Computed values

1. rearranged form of fluorinated hexagonal La<sub>2</sub>O<sub>3</sub>(0001), with F, after adsorbing 1.7 HF per nm², 1.20 nm² cell: r2SCAN+rVV10 (remark: a rebuilt layer, which a real surface needn't reach; from a provisional projection) mean ICOHP for H-O pairs where the added H binds to 1 O -9.38 eV, mean ICOBI per H–O bond, added H with 1 O neighbours 0.81